formula	space group	system	theory	remark	result
fluorinated bixbyite In2O3(111), with 3.4 F per nm²	-	reaction In* + 3 F* + H2O(g) → In vacancy + InF2(OH)(g) + HF(g) at a top In atom (originally bonded to 3 O and 3 F), 1.78 nm² cell	rev-vdW-DF2//r2SCAN+rVV10	r2SCAN+rVV10 missed its lab check on which materials etch	energy of the overall reaction per atom removed 5.74 eV
HfSiO4	I41/amd	Ni on Hf's site, charge -1, spin 3/2, about Cs symmetry, nucleus: Ni with 6 O at 1.99 to 2.13 Å, part of the defect and with the most spin	r2SCAN on HSE06 geometries	-	N↑ − N↓ in the atom's Voronoi cell 2.068 electrons